Simulation summary

| compound | system | functional | remark | result |
|---|---|---|---|---|
| the reaction AlCl2I* → AlCl2* + I* on Al/Cu-terminated η2-CuAl(001) (axes b < c < a) | - | RPBE//rev-vdW-DF2 | this method puts whole depositions too far uphill | surface reaction energy ΔE, each adsorbate in its own cell 0.13 eV |
| reaction AlH2(iPr-amd)* → AlH(iPr-amd)* + H* on Co(0001) | iPr-amd: N,N'-diisopropylacetamidinate | RPBE//rev-vdW-DF2 | this method puts whole depositions too far uphill | surface reaction energy ΔE, each adsorbate in its own cell 0.63 eV |
| amorphous Si40O70 cell representing SiOₓ at x = 1.75 | reaction Si-O + HCl → Si-Cl + H-O of one molecule with one Si-O bond, single representative bond, d(Si–O) = 1.62 Å, ∠Si–O–Si = 156°, attacked Si bonded to 3 O + 1 Si, leaving O to 2 Si | r²SCAN+rVV10 | this method missed its lab check on reaction energies; the glass is a bond-switching model | reaction energy relative to the gas-phase molecule and the pristine glass (negative = exothermic) 0.98 eV |
| otherwise adsorbate-free Si0.5Ge0.5(001) 2×1 surface, epitaxially strained to Si (−2.0%) | reaction SbH* → Sb* + H* (decomposition of an adsorbed fragment; the group's H moves to a surface Ge atom that is bonded to its site) bridging neighbouring atoms of two dimers in one row (Si and Si), A = 2.36 nm² per surface cell | r²SCAN+rVV10 | not checked against measurements; one random arrangement of the alloy; the reference surface relaxed to a lower form | reaction energy -0.14 eV; E_rxn to the product, at the best site located -0.34 eV |
| (100) HfF4 surface | ligand transfer F* + SiCl4 → Cl* + SiFCl3, which hands Cl to a top Hf atom (originally bonded to 6 F; already with 2 Cl in place of as many F), surface area of 1.52 nm² per cell | rev-vdW-DF2//r²SCAN+rVV10 | not checked against measurements; other bonds change too | energy change of reaction, separated reactants to products after desorption 0.41 eV; reaction energy to the adsorbed products, referenced to the separated reactants, excluding desorption -0.20 eV; desorption energy of the gaseous reaction product 0.61 eV |
| reaction Al(N(CH3)2)2(dmap)* → Al(N(CH3)2)(dmap)* + N(CH3)2* on Al-terminated Ni2Al3(10-11) | dmap: 1-dimethylamino-2-propoxide | optB88-vdW//rev-vdW-DF2 | this method puts whole depositions too far uphill | surface reaction energy ΔE, each adsorbate in its own cell -0.42 eV |
| a-SiO2 (4.1 OH/nm²) | reaction O-H* + (O)2Zr(NEtMe)2* → (O)3Zr(NEtMe)* + HNEtMe (later ligand exchange; following O-H* + Zr(NEtMe)4 → O-Zr(NEtMe)3* + HNEtMe and then O-H* + O-Zr(NEtMe)3* → (O)2Zr(NEtMe)2* + HNEtMe; the grafted Zr is bonded to two O of the surface), in-plane supercell area of 1.45 nm² | r²SCAN+rVV10 | not checked against measurements; may be largely strain; one patch of a glass that a learned potential made | reaction energy ΔE with the products at infinite separation 0.27 eV; energy change to the adsorbed products, before desorption -0.66 eV; ΔE for desorption of the volatile product 0.93 eV |
| the reaction CHOH* → COH* + H* on Rh(100) | - | RPBE//rev-vdW-DF2 | not checked against measurements | surface reaction energy ΔE, each adsorbate in its own cell -0.59 eV |